{"compound": "CuZrF6", "space_group": "C2/m", "system": "(100) surface, 8.6 Å film", "method": "HSE06", "calculated electronic band gap [eV]": 3.15}
{"compound": "Mg9AgIn2", "space_group": "P4/mmm", "system": "Hg substituting for In, 1 in 8", "method": "HSE06", "substitution energy E_sub [eV]": -0.16}
{"compound": "Zr₂TaSe₆", "space_group": "P-1", "system": "Sb_{Se} center (next to 2 Ta and 1 Zr), 1 in every 24 substituted", "method": "rVV10", "substitution energy E_sub [eV]": 1.79}
{"compound": "BaSrPtSi", "system": "(11-20) film, about 11 Å thick (on the ordered crystal's own axes), with La for the outermost Ba", "method": "r2SCAN", "density of states within about 0.2 eV of the Fermi energy [states/eV per atom]": 0.770}
{"compound": "In2Al2AsSb3", "space_group": "P3m1", "method": "PBEsol", "frequency of the lowest Γ-point optical mode (negative values denote imaginary frequencies) [cm⁻¹]": 30.00}
{"compound": "D022 MoNi3", "space_group": "I4/mmm", "method": "MACE-MPA-0 (machine-learned potential)", "B0 [GPa]": 254}
{"compound": "PtCuAl", "space_group": "F-43m", "system": "(110) surface, 10.2 Å film", "method": "optB88-vdW", "density of states within about 0.2 eV of the Fermi energy [states/eV per atom]": 0.357}
{"compound": "MgAu₈Ga₂", "space_group": "C2/m", "system": "(001) face, 12.4-Å-thick slab", "method": "HSE06", "remark": "doubtful: it includes the strain energy of another functional's geometry", "surface energy per unit area [J/m2]": 0.84}
{"compound": "Mg₂Pb₅S₇", "space_group": "C2/m", "system": "S_{Pb}⁰ center (site 2 of 3), 42-atom cell, μi = μi(pure element)", "method": "PBEsol", "defect formation enthalpy ΔHf [eV]": 2.66}
{"compound": "Zr₃AlC₂ MAX phase", "system": "Sb_{Zr} center (6-fold site), 1 in every 18 substituted", "method": "MS0", "remark": "doubtful: it includes the strain energy of another functional's geometry", "substitution energy E_sub [eV]": 6.96}
{"compound": "Pt₅Ag₃", "space_group": "Cmmm", "system": "Va_{Pt}⁰ center (site 3 of 3), supercell size: 32 atoms", "method": "HSE06", "density of states within about 0.4 eV of the Fermi energy [states/eV per atom]": 0.555}
{"compound": "Sr₂B₂S₅", "space_group": "P1", "system": "Sb_{S} center (site 5 of 5), 1 in every 20 substituted", "method": "sX-LDA", "calculated width of the largest electronic gap close to EF [eV]": 1.189, "calculated E_LUMO − E_HOMO [eV]": 1.189, "total magnetization of the cell [Bohr magnetons]": 1, "largest atomic spin magnetic moment [Bohr magnetons]": 0.579}
{"compound": "In₂Al₄PSb₅", "space_group": "P1", "system": "In_{Al}⁰ center (site 4 of 4), supercell size: 24 atoms", "method": "HSE06", "calculated width of the largest electronic gap close to EF [eV]": 1.067, "calculated E_LUMO − E_HOMO [eV]": 1.067}
{"compound": "scheelite-type YVO₄", "space_group": "I4₁/a", "system": "Y_{V}⁰ center, 24-atom cell, μi = μi(pure element)", "method": "r2SCAN", "remark": "doubtful", "defect formation enthalpy ΔHf [eV]": 3.61}
{"compound": "TiTaW₁₄", "space_group": "Cmmm", "system": "Heᵢ⁰ center, supercell size: 32 atoms", "method": "r2SCAN+SOC", "density of states within about 0.4 eV of the Fermi energy [states/eV per atom]": 0.353}
{"compound": "AcBr₂I", "space_group": "Cmcm", "method": "HISS", "calculated electronic band gap [eV]": 4.13}
{"compound": "Ca₄MgTe₅", "space_group": "Immm", "method": "SevenNet-0 (machine-learned potential)", "ΔEf [eV per atom]": -1.48}
{"compound": "Ti₂Ni₂AlBi", "space_group": "I-42d", "system": "(110) face, 10.3-Å-thick slab", "method": "HSE06", "ionization potential (IP) [eV]": 4.14}
{"compound": "Sc₂CrH₆", "space_group": "Fm-3m", "system": "(111) face, 3.7-Å-thick slab", "method": "r2SCAN", "calculated electronic band gap [eV]": 0.85}
{"compound": "HfTa₄Ir₅", "space_group": "P4/mmm", "method": "r2SCAN", "ΔEf [eV per atom]": -0.68}
{"compound": "FeB-type HfSi", "space_group": "Pnma", "method": "r2SCAN", "density of states within about 0.2 eV of the Fermi energy [states/eV per atom]": 0.198}
{"compound": "CuP₂BiSe₆", "space_group": "R-3", "system": "2D form, 1-layer-thick film", "method": "r2SCAN+D3(BJ)", "average electron effective mass [m_0]": 0.18}
{"compound": "Ti₃WIr₂", "system": "(110) slab, approx. thickness: 9 Å, orientation: {110} (parent cubic basis), substitution: Rh for outermost Ir", "method": "r2SCAN", "electron work function [eV]": 4.48}
{"compound": "Na₂BiSbO₄", "space_group": "C2", "system": "F_{O} center (3-fold site), 1 in every 16 substituted", "method": "r2SCAN", "lattice parameter a [angstrom]": 7.546, "length of lattice vector b [angstrom]": 7.243, "lattice parameter c [angstrom]": 5.844, "⟨d⟩ from the doped site to its 3 NNs [angstrom]": 2.300, "relative change in volume per atom [%]": -0.372}
{"compound": "Ca₂ScO₃", "space_group": "Immm", "method": "MACE-MPA-0 (machine-learned potential)", "remark": "without LO-TO splitting", "highest phonon wavenumber at q = 0 (without LO–TO splitting) [cm⁻¹]": 335}
{"compound": "ZrPd2O6", "space_group": "P-31m", "method": "SevenNet-l3i5 (machine-learned potential)", "single-crystal elastic constant C44 [GPa]": 97.22, "Poisson's ratio (Hill)": 0.324, "longitudinal acoustic velocity (polycrystalline average) [km s⁻¹]": 6.796, "S-wave velocity of the polycrystalline material [km s⁻¹]": 3.466, "Debye temperature (elastic) [K]": 507.0}
{"compound": "Ca3Pd4Bi2", "space_group": "C2/m", "system": "neutral Pd vacancy (9-fold site), 36-atom cell", "method": "r2SCAN", "density of states within about 0.4 eV of the Fermi energy [states/eV per atom]": 0.306}
{"compound": "CuFeSb", "space_group": "P4/nmm", "system": "(100) surface, 7.7 Å film", "method": "PET-OMat-S (machine-learned potential)", "surface energy per unit area [J/m2]": 1.01}
{"compound": "Pd5Au2Zn2", "space_group": "C2/m", "system": "(001) surface, 11.3 Å film", "method": "vdW-DF3-opt1", "electron work function [eV]": 5.33}
{"compound": "VMo3B4", "space_group": "Pm", "method": "r2SCAN", "ΔEf [eV per atom]": -0.60}
{"compound": "SrZnGa", "space_group": "P6₃/mmc", "system": "(11-20) face, 4.5-Å-thick slab", "method": "HISS+SOC", "remark": "doubtful", "electron work function [eV]": 3.13}
{"compound": "Pt4Mg5Ga", "space_group": "C2/m", "method": "SG4", "remark": "doubtful: it includes the strain energy of another functional's geometry", "formation energy referenced to the P-3m1 phases of Pt₂Mg₃ and Pt₂Ga₃ [meV atom⁻¹]": -16.22}